First-principles data

1. SnSi4Ge5 in Imm2, +2% biaxial strain in the (001) plane, other dimensions held: PET-OMAD-S (machine-learned potential) E_strained − E_unstrained 8.435 meV/atom, average in-plane normal stress (+ tensile, − compressive) 2.886 GPa
2. WTiO4 (tungsten titanium oxide) in Cmmm, -1% biaxial strain in the (010) plane: DFT (PBEsol) (remark: doubtful: it includes the strain energy of another functional's geometry) E_strained − E_unstrained -2.454 meV/atom
3. hcp Co in P63/mmc, +0.8% biaxial strain in the (0001) plane: PET-OMat-S (machine-learned potential) E_strained − E_unstrained 1.551 meV/atom, average in-plane normal stress (+ tensile, − compressive) 2.845 GPa
4. CaF2 in Fm-3m, +3% uniaxial strain along [001], other dimensions held: DFT (PBEsol) E_strained − E_unstrained 5.026 meV/atom, uniaxial stress (tension positive) 4.686 GPa
5. WMoSe4 (tungsten molybdenum selenide) in P-6m2, +1.5% biaxial strain in the (0001) plane, other dimensions held: GFN1-xTB (tight binding) E_strained − E_unstrained 4.840 meV/atom, average in-plane normal stress (+ tensile, − compressive) 2.568 GPa
6. Sr3Ti2SnO9 (strontium titanium tin oxide) in P4/mmm, -0.8% uniaxial strain along [001]: MACE-MPA-0 (machine-learned potential) E_strained − E_unstrained 0.681 meV/atom, uniaxial stress (tension positive) -2.164 GPa
7. Pb5STe4 in I4/mmm, +3% uniaxial strain along [100], other dimensions held: GFN1-xTB (tight binding) E_strained − E_unstrained 11.09 meV/atom, uniaxial stress (tension positive) 4.138 GPa
8. Sn3GeSi2N8 in Pm, +1.5% biaxial strain in the (100) plane, other dimensions held: SevenNet-l3i5+D3(BJ) (machine-learned potential) E_strained − E_unstrained 4.950 meV/atom, average in-plane normal stress (+ tensile, − compressive) 3.798 GPa
9. BN, freestanding sheet, +0.75% biaxial strain in its plane: DFT-LDA E_strained − E_unstrained 3.478 meV/atom, average in-plane stress σ2D (+ tensile, − compressive) 2.685 N/m
10. Cr3Si-type Mo3Pt, +2% biaxial strain in the (111) plane, other dimensions held: PET-MAD-S 1.6 (machine-learned potential) E_strained − E_unstrained 17.04 meV/atom, average in-plane normal stress (+ tensile, − compressive) 8.638 GPa
11. tetragonal YOCl in P4/nmm, +2.25% shear strain between [001] and [100]: r2SCAN meta-GGA E_strained − E_unstrained 0.820 meV/atom, shear component of the stress tensor 0.690 GPa
12. HfSiO4 in P2, +4.5% shear strain between [001] and [010]: PET-OMat-S (machine-learned potential) E_strained − E_unstrained 1.947 meV/atom, shear component of the stress tensor 0.794 GPa
13. PtSn4-type IrSn4, +1.5% biaxial strain in the (001) plane: DFT (PBEsol) (remark: doubtful) E_strained − E_unstrained 2.500 meV/atom
14. HfTi3O8 (hafnium titanium oxide) in Cmmm, +0.5% biaxial strain in the (001) plane: DFT-LDA E_strained − E_unstrained 0.668 meV/atom, average in-plane normal stress (+ tensile, − compressive) 1.989 GPa
15. Cd2ZnTe3 (cadmium zinc telluride) in Cmc21, +2% biaxial strain in the (010) plane: SevenNet-0 (machine-learned potential) E_strained − E_unstrained 4.332 meV/atom, average in-plane normal stress (+ tensile, − compressive) 1.021 GPa
16. CdFeOS in R3m, -1.5% uniaxial strain along [0001], other dimensions held: PET-OMat-S (machine-learned potential) (remark: doubtful: it relaxed to a cell whose proportions differ from the given one's by over 8%) E_strained − E_unstrained 1.800 meV/atom, uniaxial stress (tension positive) -2.463 GPa